AlGaCo (No. 216) by PBE -> minimum optical phonon frequency ω_min at the Γ point (imaginary modes negative) 203.8 cm^-1
Cr2CdSiO6 (No. 164) by MACE-MPA-0 (machine-learned potential) (remark: doubtful: it relaxed to a cell whose proportions differ from the given one's by over 8%) -> minimum optical phonon frequency ω_min at the Γ point (imaginary modes negative) -33.38 cm^-1
Sn4Au2NiCo (No. 10) by PET-OMat-S (machine-learned potential) -> minimum optical phonon frequency ω_min at the Γ point (imaginary modes negative) 56.03 cm^-1
Cu4CdS5 (No. 160) by PET-MAD-S 1.6 (machine-learned potential) -> minimum optical phonon frequency ω_min at the Γ point (imaginary modes negative) 31.69 cm^-1